## bare Ni(111), ordered monolayer of the alkyne C12H5F17 (R-C≡CH → RCC* + ½ H2, R = 1H,1H,2H,2H-perfluorodecyl), 2.4 molecules per nm², 1 per cell
r²SCAN+rVV10 on rev-vdW-DF2 geometries results
remark: not checked against measurements; uncertain by about 0.2 μB
Δμ_spin of the ferromagnetic slab (coated − uncoated): -1.2 μB per molecule

## pristine Co(0001), ordered monolayer of the carboxylic acid C8H8O2 (R-COOH → RCOO* + ½ H2, R = benzyl), 4.76 × 10¹⁴ molecules/cm², 2 per cell
BEEF-vdW on rev-vdW-DF2 geometries results
remark: not checked against measurements; uncertain by about 0.2 μB
Δμ_spin of the ferromagnetic slab (coated − uncoated): 0.0 μB per molecule